Computed values

compound  space group  case  functional  remark  result
Cs3RbAu2Sb2  Pm, #6  -  DFT (PBEsol)  doubtful  average ε∞ 7.520; mean long-wavelength refractive index 2.742
Ba2LaRuO6  P-1, #2  P = 16 GPa  hybrid DFT (HSE06)  not the ground state  net magnetic moment μ 0.30 μB/atom